MS1 run on Ra₂LaOsO₆ (Fm3̄m, #225), +3% biaxial strain in the (001) plane finished: computed band gap = 0.39 eV
DFT-r2SCAN run on PdNb₂Se₆ (C2/m, #12) finished: density of states within about 0.2 eV of the Fermi level = 0.152 states/eV per atom
PET-OMat-S (machine-learned potential) run on CrAg3Te4 (Ima2) finished: volume = 28.3 Å³/atom
DFT-PBEsol run on InFeIr₂ (Fm3̄m, #225), on the lattice of MgFeIr2 finished: elastic constant C12 = 319.0 GPa, elastic constant C44 = 146.0 GPa, largest spin moment on one atom = 3.046 μB, Poisson's ratio (Hill average) = 0.394